When ordered Sn$_{0.375}$Ge$_{0.375}$Si$_{0.25}$ (space group R3m, no. 160) is calculated with BEEF-vdW, the density of states within about 0.2 eV of the Fermi level is 0.118 states/eV per atom.

We ran PBEsol on Ir$_3$Co$_3$Cr$_2$ (space group Fmmm, no. 69) (+2.25% [100] uniaxial strain, lateral dimensions fixed) (remark: doubtful) and found that its density of states within about 0.2 eV of the Fermi level is 0.997 states/eV per atom, its spin polarisation near the Fermi level is 32.58 %, its largest spin moment on one atom is 1.681 μB, its energy relative to the unstrained cell is 7.710 meV/atom and its uniaxial stress, positive in tension is 8.162 GPa.

We ran WC on SrRh6Sn3Bi (space group P-6m2) and found that its density of states within about 0.4 eV of the Fermi level is 0.496 states/eV per atom.

When Ag$_2$GeSTe$_2$ (space group Cmc2$_1$, no. 36) (uniaxial strain ε = -1.6% along [100]) is calculated with r2SCAN, the lattice constant a is 12.98 Å, the lattice constant b is 7.448 Å, the lattice constant c is 6.894 Å, the density is 5.736 g/cm³, the mean distance to the nearest neighbour is 2.469 Å and the shortest distance from Ag to its first shell of neighbours is 2.545 Å.

We ran r2SCAN+D3(BJ)-ATM on monoclinic C5H5ClIAs (space group P21/m) and found that its computed band gap is 2.7 eV.

We ran r2SCAN+rVV10 on ordered Sn$_{0.5}$Ge$_{0.5}$Se$_{0.5}$Te$_{0.5}$ (space group R3m, no. 160) (uniaxial strain ε = +3% along [0001]) and found that its computed band gap is 0.2 eV.

When CrTe$_2$ (space group Pnnm, no. 58) (biaxially strained by +0.5% in the (001) plane) is calculated with PBEsol (remark: not the ground state), the lattice constant a is 5.563 Å, the lattice constant b is 6.548 Å, the lattice constant c is 3.831 Å, the density is 7.311 g/cm³, the mean distance to the nearest neighbour is 2.635 Å and the shortest distance from Cr to its first shell of neighbours is 2.635 Å.

We ran rSCAN on GeZrO3 (space group R3m) and found that its formation energy is -2.6 eV per atom.

When ZrAg$_2$Ca$_2$Se$_4$S (space group Cm, no. 8) is calculated with SevenNet-0 (machine-learned potential), the volume is 24 Å³ per atom.

When AlNb$_3$N$_2$ (space group P6$_3$/mmc, no. 194) is calculated with r2SCAN, the elastic constant C33 is 349.1 GPa, the elastic constant C44 is 133.4 GPa, the Poisson's ratio (Hill average) is 0.307, the longitudinal speed of sound in a polycrystal is 7.018 km/s, the transverse speed of sound in a polycrystal is 3.706 km/s and the elastic Debye temperature is 522.8 K.

We ran r2SCAN on Ga2Se3S2 (space group Cm) and found that its formation energy is -0.5 eV per atom.

When CsO$_2$I (space group C2/c, no. 15) is calculated with r2SCAN, the bulk modulus is 18 GPa.